Calculations on Zr3PbO (space group Cmcm, No. 63) with SevenNet-0 (machine-learned potential) yield an isotropic shear modulus μ (Hill approximation) of 44.14 GPa, a Young's modulus (Voigt–Reuss–Hill average) of 118.9 GPa, a Poisson's ratio (Hill) of 0.347, an isotropic aggregate VP of 4.625 km/s, a vt (polycrystal) of 2.240 km/s and a Debye temperature from elastic constants of 282.1 K.
Calculations on rock-salt InN (space group Fm-3m) with r²SCAN yield an isotropic shear modulus μ (Hill approximation) of 109.3 GPa, a Young's modulus (Voigt–Reuss–Hill average) of 274.2 GPa, a C11 of 293.2 GPa, a C12 of 132.1 GPa and a C44 of 134.2 GPa.
With PBEsol, we obtain for CsScTe2 (space group Ama2, No. 40) (same cell size and shape as CsAlTe2) an isotropic shear modulus μ (Hill approximation) of 4.10 GPa, a Young's modulus (Voigt–Reuss–Hill average) of 10.52 GPa, a Poisson's ratio (Hill) of 0.281, an isotropic aggregate VP of 1.821 km/s and a vt (polycrystal) of 1.005 km/s.
Calculations on YAgAl (space group Pnma, No. 62) with PET-OMat-S (machine-learned potential) yield an isotropic shear modulus μ (Hill approximation) of 31.28 GPa, a Young's modulus (Voigt–Reuss–Hill average) of 82.02 GPa, a relative energy vs. the Imm2 polymorph of 22.68 meV per atom, a Poisson's ratio (Hill) of 0.311, an isotropic aggregate VP of 4.462 km/s and a vt (polycrystal) of 2.336 km/s.
Calculations on CAtN (space group R3m, No. 160) with rVV10 yield an isotropic shear modulus μ (Hill approximation) of 11.18 GPa, a Young's modulus (Voigt–Reuss–Hill average) of 28.18 GPa, a C11 of 15.11 GPa, a C12 of 5.66 GPa and a C13 of 2.03 GPa.
With MACE-MPA-0 (machine-learned potential), we obtain for In2MoO6 (space group I-42m, No. 121) an isotropic shear modulus μ (Hill approximation) of 42.21 GPa, a Young's modulus (Voigt–Reuss–Hill average) of 113.7 GPa, a C11 of 160.5 GPa, a C12 of 114.1 GPa, a C13 of 91.93 GPa and a C33 of 194.0 GPa.
Calculations on Pd2Sn3 (space group P-3m1, No. 164) with MACE-MPA-0 (machine-learned potential) yield an isotropic shear modulus μ (Hill approximation) of 13.37 GPa, a Young's modulus (Voigt–Reuss–Hill average) of 37.81 GPa, a C11 of 89.50 GPa, a C12 of 66.30 GPa, a C13 of 66.96 GPa and a C33 of 83.50 GPa.
With PBEsol, we obtain for LaInHgS3 (space group Cmcm) an isotropic shear modulus μ (Hill approximation) of 12.78 GPa, a Young's modulus (Voigt–Reuss–Hill average) of 33.59 GPa, a Poisson's ratio (Hill) of 0.314, an isotropic aggregate VP of 2.894 km/s and a vt (polycrystal) of 1.506 km/s.
Calculations on Cu2GaAlSe4 (space group Ama2) with PET-OMat-S (machine-learned potential) yield an isotropic shear modulus μ (Hill approximation) of 25.08 GPa, a Young's modulus (Voigt–Reuss–Hill average) of 65.97 GPa, a maximum zone-centre vibrational frequency of the computational cell of 390.2 cm^-1, a relative energy vs. I-42m ordering of 29.67 meV per atom, a Poisson's ratio (Hill) of 0.315 and an isotropic aggregate VP of 4.322 km/s.
With r²SCAN, we obtain for BeMnO2 (space group I-42d, No. 122) (same cell size and shape as BeMgO2) an isotropic shear modulus μ (Hill approximation) of 63.77 GPa, a Young's modulus (Voigt–Reuss–Hill average) of 173.8 GPa, a C11 of 303.8 GPa, a C12 of 192.2 GPa, a C13 of 186.8 GPa and a C33 of 214.5 GPa.
With rVV10, we obtain for CaH2Se2 (space group P-3m1, No. 164) an isotropic shear modulus μ (Hill approximation) of 7.81 GPa, a Young's modulus (Voigt–Reuss–Hill average) of 20.53 GPa, a C11 of 34.74 GPa, a C12 of 21.61 GPa and a C13 of 9.79 GPa.
Calculations on ordered Ga0.5Al0.5As0.5Sb0.5 (space group P3m1, No. 156) with LDA yield an isotropic shear modulus μ (Hill approximation) of 34.76 GPa, a Young's modulus (Voigt–Reuss–Hill average) of 87.81 GPa, a C11 of 109.8 GPa, a C12 of 40.88 GPa, a C13 of 29.24 GPa and a C33 of 138.3 GPa.